DFT results

The (100) surface of TlInSe [C2/m] (21.6 Å film) was studied in PBEsol, where its density of states within about 0.2 eV of the Fermi energy equals 0.173 states/eV per atom.